Relaxed structures from a DFT study of Cl on Se's site in WSe2 (P63/mmc); 2H polytype, at the measured lattice

They can include metastable forms, forms that only their symmetry keeps from distorting, and reference structures, such as a clean host or a free molecule. Many lattices were held, and may come from another functional. Learned potentials proposed many of the starting structures, and made any amorphous part.

A supercell with the defect (1 Cl, 47 Se and 24 W atoms, charge +1), relaxed in r2SCAN:
72
Lattice="-9.846 5.6846 0 -9.846 -5.6846 0 3.282 0 12.96" pbc="T T T"
Se -8.192 -4.738 1.571
Se -13.115 -1.895 1.572
Se -9.833 -1.895 1.571
Se -6.552 -1.896 1.571
Se -3.269 -1.898 1.572
Se -14.752 0.949 1.572
Se -11.478 0.948 1.571
Se -8.193 0.947 1.571
Se -4.909 0.947 1.571
Se -1.629 0.946 1.57
Se -9.832 3.79 1.571
Se -6.552 3.789 1.57
W -9.832 -3.79 3.236
W -6.549 -3.79 3.236
W -14.754 -0.947 3.236
W -11.473 -0.947 3.236
W -8.19 -0.948 3.236
W -4.908 -0.948 3.236
W -1.627 -0.948 3.236
W -13.113 1.895 3.241
W -9.832 1.895 3.235
W -6.549 1.895 3.236
W -3.267 1.895 3.236
W -8.19 4.737 3.237
Se -8.192 -4.738 4.902
Se -13.115 -1.896 4.902
Se -9.832 -1.895 4.901
Se -6.55 -1.896 4.903
Se -3.269 -1.894 4.904
Se -14.757 0.947 4.903
Se -11.472 0.946 4.903
Se -8.192 0.947 4.901
Se -4.909 0.948 4.901
Se -1.627 0.947 4.902
Se -9.832 3.79 4.901
Se -6.55 3.789 4.902
Se -9.854 -3.78 8.063
Se -6.572 -3.785 8.061
Se -14.784 -0.947 8.062
Se -11.503 -0.939 8.051
Se -8.204 -0.936 8.053
Se -4.927 -0.945 8.064
Se -1.64 -0.94 8.054
Se -13.136 1.89 8.052
Se -9.855 1.899 8.055
Se -6.575 1.887 8.054
Se -3.29 1.897 8.06
Se -8.223 4.744 8.053
W -8.214 -4.734 9.729
W -13.137 -1.893 9.729
W -9.855 -1.874 9.723
W -6.574 -1.891 9.73
W -3.276 -1.901 9.724
W -11.505 0.946 9.713
W -8.21 0.946 9.715
W -1.65 0.95 9.73
W -14.779 0.952 9.729
W -4.933 0.952 9.73
W -9.857 3.801 9.715
W -6.588 3.784 9.724
Cl -9.857 1.898 11.283
Se -9.853 -3.774 11.391
Se -6.572 -3.785 11.396
Se -14.785 -0.948 11.391
Se -11.497 -0.938 11.393
Se -8.214 -0.937 11.394
Se -4.92 -0.948 11.392
Se -1.644 -0.946 11.396
Se -13.132 1.894 11.394
Se -6.579 1.895 11.394
Se -3.289 1.898 11.396
Se -8.218 4.738 11.394

A supercell with the defect (1 Cl, 47 Se and 24 W atoms, charge +1), relaxed in HSE06:
72
Lattice="-9.846 5.6846 0 -9.846 -5.6846 0 3.282 0 12.96" pbc="T T T"
Se -8.191 -4.736 1.586
Se -13.114 -1.894 1.586
Se -9.831 -1.893 1.585
Se -6.55 -1.895 1.586
Se -3.268 -1.897 1.587
Se -11.476 0.949 1.587
Se -8.191 0.948 1.585
Se -4.908 0.949 1.585
Se -1.627 0.948 1.586
Se -14.752 0.951 1.587
Se -9.831 3.792 1.585
Se -6.55 3.79 1.586
W -9.83 -3.788 3.238
W -6.548 -3.788 3.238
W -14.753 -0.945 3.238
W -11.472 -0.946 3.238
W -8.189 -0.946 3.238
W -4.907 -0.946 3.238
W -1.625 -0.946 3.239
W -13.112 1.896 3.243
W -9.831 1.897 3.238
W -6.548 1.896 3.238
W -3.266 1.896 3.239
W -8.189 4.739 3.239
Se -8.19 -4.736 4.891
Se -13.114 -1.894 4.891
Se -9.831 -1.893 4.891
Se -6.549 -1.894 4.892
Se -3.268 -1.892 4.893
Se -14.756 0.948 4.893
Se -11.47 0.948 4.893
Se -8.19 0.949 4.89
Se -4.908 0.949 4.891
Se -1.625 0.948 4.892
Se -9.831 3.791 4.891
Se -6.548 3.79 4.891
Se -9.855 -3.782 8.073
Se -6.574 -3.787 8.071
Se -14.785 -0.949 8.072
Se -11.504 -0.94 8.063
Se -8.205 -0.938 8.065
Se -4.929 -0.947 8.074
Se -1.641 -0.941 8.065
Se -13.137 1.888 8.063
Se -9.856 1.898 8.064
Se -6.577 1.885 8.065
Se -3.292 1.895 8.071
Se -8.225 4.743 8.065
W -8.214 -4.736 9.727
W -13.138 -1.895 9.726
W -9.856 -1.876 9.721
W -6.575 -1.893 9.728
W -3.278 -1.902 9.722
W -11.504 0.945 9.712
W -8.212 0.946 9.715
W -4.934 0.95 9.728
W -1.651 0.949 9.728
W -14.78 0.95 9.727
W -9.858 3.798 9.715
W -6.589 3.783 9.721
Cl -9.858 1.897 11.261
Se -9.854 -3.776 11.377
Se -6.573 -3.788 11.382
Se -14.786 -0.951 11.375
Se -11.499 -0.942 11.379
Se -8.215 -0.94 11.38
Se -4.922 -0.95 11.378
Se -1.647 -0.947 11.381
Se -13.134 1.893 11.38
Se -6.579 1.894 11.379
Se -3.291 1.897 11.381
Se -8.218 4.738 11.379

A supercell with the defect (1 Cl, 47 Se and 24 W atoms, charge +1), relaxed in PBEsol:
72
Lattice="-9.846 5.6846 0 -9.846 -5.6846 0 3.282 0 12.96" pbc="T T T"
Se -8.191 -4.736 1.569
Se -13.115 -1.894 1.57
Se -9.832 -1.894 1.569
Se -6.551 -1.896 1.569
Se -3.268 -1.897 1.572
Se -14.752 0.949 1.572
Se -11.476 0.948 1.572
Se -8.192 0.948 1.569
Se -4.908 0.947 1.569
Se -1.628 0.946 1.568
Se -9.831 3.79 1.57
Se -6.551 3.789 1.568
W -9.831 -3.789 3.237
W -6.548 -3.789 3.239
W -14.754 -0.947 3.239
W -11.472 -0.947 3.239
W -8.188 -0.947 3.238
W -4.908 -0.947 3.238
W -1.625 -0.947 3.238
W -13.112 1.896 3.244
W -9.831 1.896 3.238
W -6.548 1.896 3.237
W -3.266 1.896 3.238
W -8.188 4.738 3.238
Se -8.191 -4.737 4.907
Se -13.114 -1.896 4.908
Se -9.831 -1.894 4.906
Se -6.549 -1.895 4.908
Se -3.268 -1.893 4.909
Se -14.757 0.947 4.909
Se -11.471 0.947 4.909
Se -8.19 0.948 4.906
Se -4.908 0.949 4.906
Se -1.626 0.948 4.907
Se -9.831 3.791 4.906
Se -6.549 3.789 4.907
Se -11.503 -0.941 8.048
Se -8.205 -0.938 8.049
Se -1.643 -0.94 8.049
Se -13.137 1.89 8.047
Se -9.856 1.899 8.043
Se -6.575 1.887 8.05
Se -8.223 4.744 8.049
Se -9.855 -3.782 8.058
Se -6.574 -3.786 8.057
Se -14.783 -0.947 8.057
Se -4.93 -0.946 8.058
Se -3.291 1.897 8.056
W -8.215 -4.734 9.729
W -13.139 -1.894 9.728
W -9.856 -1.876 9.722
W -6.574 -1.891 9.73
W -3.279 -1.901 9.722
W -11.503 0.947 9.711
W -8.213 0.947 9.714
W -4.934 0.95 9.729
W -1.651 0.95 9.729
W -14.78 0.95 9.729
W -9.858 3.797 9.713
W -6.588 3.785 9.722
Cl -9.858 1.898 11.255
Se -9.854 -3.775 11.395
Se -6.573 -3.786 11.4
Se -14.786 -0.949 11.395
Se -11.498 -0.941 11.396
Se -8.214 -0.939 11.397
Se -4.921 -0.95 11.396
Se -1.646 -0.947 11.398
Se -13.134 1.893 11.397
Se -6.578 1.895 11.396
Se -3.29 1.897 11.4
Se -8.219 4.738 11.395

A supercell with the defect (1 Cl, 47 Se and 24 W atoms, charge +1), relaxed in RPBE:
72
Lattice="-9.846 5.6846 0 -9.846 -5.6846 0 3.282 0 12.96" pbc="T T T"
Se -8.198 -4.732 1.549
Se -13.121 -1.89 1.549
Se -9.839 -1.892 1.548
Se -1.634 0.95 1.55
Se -14.759 0.952 1.55
Se -8.198 0.952 1.548
Se -4.915 0.95 1.548
Se -9.839 3.793 1.548
Se -6.557 3.793 1.55
Se -6.556 -1.893 1.55
Se -3.275 -1.893 1.551
Se -11.483 0.952 1.551
W -9.836 -3.785 3.238
W -6.554 -3.786 3.239
W -14.759 -0.942 3.238
W -11.477 -0.944 3.238
W -8.196 -0.943 3.238
W -4.913 -0.943 3.239
W -1.631 -0.944 3.239
W -13.119 1.9 3.243
W -9.836 1.9 3.238
W -6.554 1.898 3.238
W -3.273 1.9 3.238
W -8.196 4.742 3.238
Se -8.197 -4.733 4.928
Se -13.12 -1.891 4.928
Se -9.837 -1.891 4.928
Se -6.556 -1.891 4.927
Se -3.274 -1.889 4.931
Se -14.762 0.951 4.93
Se -11.477 0.95 4.928
Se -8.197 0.951 4.927
Se -4.914 0.952 4.928
Se -1.632 0.951 4.927
Se -9.837 3.794 4.928
Se -6.556 3.793 4.927
Se -9.849 -3.785 8.037
Se -6.568 -3.789 8.034
Se -14.777 -0.951 8.037
Se -11.497 -0.944 8.027
Se -8.199 -0.941 8.028
Se -4.923 -0.95 8.037
Se -1.636 -0.945 8.028
Se -13.13 1.886 8.026
Se -9.849 1.895 8.03
Se -6.57 1.884 8.028
Se -3.285 1.893 8.033
Se -8.217 4.739 8.028
W -8.209 -4.738 9.727
W -13.132 -1.898 9.727
W -9.85 -1.879 9.722
W -6.569 -1.895 9.728
W -3.272 -1.905 9.722
W -14.774 0.948 9.727
W -11.499 0.942 9.712
W -8.204 0.942 9.715
W -4.928 0.947 9.727
W -1.645 0.946 9.727
W -9.852 3.797 9.714
W -6.582 3.78 9.722
Cl -9.851 1.895 11.296
Se -9.847 -3.779 11.413
Se -6.567 -3.79 11.418
Se -14.779 -0.952 11.412
Se -4.915 -0.952 11.413
Se -11.492 -0.945 11.416
Se -8.207 -0.943 11.417
Se -1.64 -0.949 11.418
Se -13.128 1.889 11.417
Se -6.57 1.892 11.416
Se -3.283 1.893 11.418
Se -8.211 4.735 11.416
